Calculated properties

At the PET-MAD-S 1.6 (machine-learned potential) level, WRu₂ intermetallic in Fd3̄m shows a bulk modulus of 312 GPa.